Calculated properties

DFT (r2SCAN) predicts that HfMnNi6 (P4/mmm) has a g(E_F) of 0.53 per eV per atom.
DFT (r2SCAN) gives Ca3Au2Al9 (Immm) a g(E_F) of 0.34 per eV per atom.
DFT (r2SCAN) gives CuPdPtTi (F-43m) a g(E_F) of 0.58 per eV per atom.
DFT (r2SCAN) gives GdPt (Pnma) a g(E_F) of 0.53 per eV per atom.
DFT (r2SCAN) predicts that Y2Cu2Au (C2/m) has a g(E_F) of 0.62 per eV per atom.
DFT (r2SCAN) gives ZrMnRu2 (P4/mmm) a g(E_F) of 0.47 per eV per atom.
DFT (r2SCAN) predicts that HfIrMgRu (F-43m) has a g(E_F) of 0.57 per eV per atom.
r2SCAN+rVV10 gives OSe2SnY (P4/nmm) a g(E_F) of 0.12 per eV per atom.
DFT (r2SCAN) predicts that Co6MoTa (Pmm2) has a g(E_F) of 0.54 per eV per atom.
r2SCAN+rVV10 gives Y3AuSe2 (Immm) a g(E_F) of 0.76 per eV per atom.
DFT (r2SCAN) predicts that GeLa6Si2 (Immm) has a g(E_F) of 0.90 per eV per atom.
DFT (r2SCAN) gives Ba2Fe2Si2C (C2/m) a g(E_F) of 0.51 per eV per atom.